Simulation summary

Calculations on Tl4WO5 (I4) with r2SCAN yield an electron effective mass of 0.36 m_e. Calculations on ZnAl2O4 (Cmcm) with rMGGAC yield an electron effective mass of 0.35 m_e.